Calculated properties

r2SCAN+rVV10 predicts that orthorhombic thorium telluride (ThTe2) (space group Immm, No. 71) has a calculated density of 8.39 g cm⁻³, a signed distance to the hull of all other phases (positive above) of 10 meV/atom, a cohesive energy Ec of 5.16 eV atom⁻¹ and an electronic density of states at the Fermi level N(EF) of 0.22 per eV per atom.
r2SCAN+rVV10 gives trigonal As5Ge3Sc (space group P3m1, No. 156) a calculated density of 5.13 g cm⁻³, a signed distance to the hull of all other phases (positive above) of 62 meV/atom, a cohesive energy Ec of 3.86 eV atom⁻¹ and an electronic density of states at the Fermi level N(EF) of 0.14 per eV per atom.
r2SCAN gives hexagonal zirconium iron phosphide (Zr2Fe12P7) (space group P-6, No. 174) a calculated density of 7.21 g cm⁻³, a cohesive energy Ec of 4.89 eV atom⁻¹ and an electronic density of states at the Fermi level N(EF) of 0.26 per eV per atom.
r2SCAN gives cubic cobalt zinc germanide (Co2ZnGe) (space group Fm-3m, No. 225) a calculated density of 9.22 g cm⁻³, a signed distance to the hull of all other phases (positive above) of 50 meV/atom, a cohesive energy Ec of 3.73 eV atom⁻¹ and an electronic density of states at the Fermi level N(EF) of 0.34 per eV per atom.
r2SCAN gives monoclinic gallium rhodium fluoride (GaRhF6) (space group P21/c, No. 14) a calculated density of 4.98 g cm⁻³, a signed distance to the hull of all other phases (positive above) of 34 meV/atom and a cohesive energy Ec of 4.02 eV atom⁻¹.
r2SCAN predicts that orthorhombic NiPt intermetallic (space group Pmma, No. 51) (no spin) has a calculated density of 16.27 g cm⁻³, a cohesive energy Ec of 5.19 eV atom⁻¹ and an electronic density of states at the Fermi level N(EF) of 1.429 per eV per atom.
Experiment gives P2S5 (P-1) a density of 2.09 g/cm³ (290 K). r2SCAN+rVV10 gives orthorhombic P2S5 (space group Fdd2, No. 43) a calculated density of 2.07 g cm⁻³, a signed distance to the hull of all other phases (positive above) of 52 meV/atom and a cohesive energy Ec of 3.37 eV atom⁻¹.
r2SCAN+rVV10 predicts that tetragonal H12LiMnNa4V2 (space group P4/mmm, No. 123) has a calculated density of 2.19 g cm⁻³, a cohesive energy Ec of 2.60 eV atom⁻¹ and an electronic density of states at the Fermi level N(EF) of 0.291 per eV per atom.
r2SCAN predicts that tetragonal Fe2PdAg intermetallic (space group P4/mmm, No. 123) has a calculated density of 9.51 g cm⁻³, a signed distance to the hull of all other phases (positive above) of 112 meV/atom, a cohesive energy Ec of 4.03 eV atom⁻¹ and an electronic density of states at the Fermi level N(EF) of 0.59 per eV per atom.
r2SCAN+U gives monoclinic cobalt ruthenium oxide (CoRuO3) (space group C2/m, No. 12) a calculated density of 5.94 g cm⁻³, a signed distance to the hull of all other phases (positive above) of 291 meV/atom and an electronic density of states at the Fermi level N(EF) of 0.35 per eV per atom.
r2SCAN+U gives rhombohedral barium nickel oxide (BaNi4O8) (space group R-3m, No. 166) a calculated density of 4.68 g cm⁻³ and a signed distance to the hull of all other phases (positive above) of 48 meV/atom.
r2SCAN+rVV10 gives monoclinic GeS5V2 (space group C2/m, No. 12) a calculated density of 3.09 g cm⁻³, a signed distance to the hull of all other phases (positive above) of 152 meV/atom and a cohesive energy Ec of 4.45 eV atom⁻¹.
r2SCAN+U predicts that rhombohedral CoGeMnNi3O8 (space group R3m, No. 160) has a calculated density of 5.74 g cm⁻³.
r2SCAN gives triclinic copper vanadium selenide (CuV3Se6) (space group P-1, No. 2) a calculated density of 5.56 g cm⁻³, a signed distance to the hull of all other phases (positive above) of 33 meV/atom, a cohesive energy Ec of 4.11 eV atom⁻¹ and an electronic density of states at the Fermi level N(EF) of 0.23 per eV per atom.
r2SCAN+rVV10 predicts that Ni2SbP (space group P21/m) has a calculated density of 7.52 g cm⁻³, a signed distance to the hull of all other phases (positive above) of 58 meV/atom, a cohesive energy Ec of 4.38 eV atom⁻¹ and an electronic density of states at the Fermi level N(EF) of 0.47 per eV per atom.
r2SCAN+U gives triclinic gadolinium copper oxide (Gd3CuO6) (space group P-1, No. 2) a calculated density of 7.84 g cm⁻³ and a signed distance to the hull of all other phases (positive above) of 27 meV/atom.
r2SCAN+rVV10 gives orthorhombic CGaGeO6 (space group Cmce, No. 64) a calculated density of 3.88 g cm⁻³, a signed distance to the hull of all other phases (positive above) of 59 meV/atom and a cohesive energy Ec of 5.18 eV atom⁻¹.
r2SCAN predicts that triclinic AlGe3MoN5 (space group P1, No. 1) has a calculated density of 5.44 g cm⁻³, a signed distance to the hull of all other phases (positive above) of 33 meV/atom, a cohesive energy Ec of 4.98 eV atom⁻¹ and an electronic density of states at the Fermi level N(EF) of 0.05 per eV per atom.
r2SCAN gives tetragonal gadolinium molybdenum oxide (Gd2MoO5) (space group P4/m, No. 83) a calculated density of 7.46 g cm⁻³, a signed distance to the hull of all other phases (positive above) of 21 meV/atom and a cohesive energy Ec of 6.65 eV atom⁻¹.
Experimentally, BaO4S (Pnma) has a cohesive energy of 2929 kJ/mol (298 K, enthalpy of atomisation at 298.15 K). Experimentally, BaO4S (orthorhombic, Pnma) has a density of 4.5 g/cm³ (298 K). r2SCAN gives tetragonal BaO4S (space group I41/amd, No. 141) a calculated density of 4.48 g cm⁻³ and a cohesive energy Ec of 5.14 eV atom⁻¹.
r2SCAN+U gives rhombohedral magnesium manganese oxide (Mg5Mn3O8) (space group R-3m, No. 166) a calculated density of 4.33 g cm⁻³ and a signed distance to the hull of all other phases (positive above) of 17 meV/atom.
r2SCAN gives monoclinic MnP4Si2 (space group Cm, No. 8) a calculated density of 3.53 g cm⁻³, a signed distance to the hull of all other phases (positive above) of 102 meV/atom, a cohesive energy Ec of 3.93 eV atom⁻¹ and an electronic density of states at the Fermi level N(EF) of 0.17 per eV per atom.
r2SCAN predicts that trigonal MgHfAl intermetallic (space group P3, No. 143) has a calculated density of 6.51 g cm⁻³, a signed distance to the hull of all other phases (positive above) of 41 meV/atom, a cohesive energy Ec of 4.16 eV atom⁻¹ and an electronic density of states at the Fermi level N(EF) of 0.43 per eV per atom.
r2SCAN gives YZrIrO6 (space group P21/c) a calculated density of 7.27 g cm⁻³, a signed distance to the hull of all other phases (positive above) of 26 meV/atom and a cohesive energy Ec of 6.41 eV atom⁻¹.